When Pb substituting for Si at the (0001) triple Shockley-type stacking fault, (5,3) in Zhdanov notation, in hexagonal SiC (silicon carbide) [P63mc, hexagonal] (polytype 4H, Zhdanov indices listed towards the silicon face, defect charge 0, with respect to its h site in the unfaulted crystal) is calculated with r2SCAN (VASP) (remark: not checked against measurements), the segregation energy E_seg (negative if favorable) in locally cubic stacking, 0.9 Å from the fault center on the anion-face side is 0.053 eV, the segregation energy in a hexagonally stacked layer 1.6 Å from the fault centre towards the cation face is -0.006 eV, the segregation energy E_seg (negative if favorable) in locally cubic stacking, 3.5 Å from the fault center on the anion-face side is 0.046 eV, the segregation energy in a cubic-stacked layer 4.1 Å from the fault centre towards the cation face is 0.083 eV and the segregation energy E_seg (negative if favorable) in locally cubic stacking, 13.5 Å from the fault center on the anion-face side is 0.092 eV.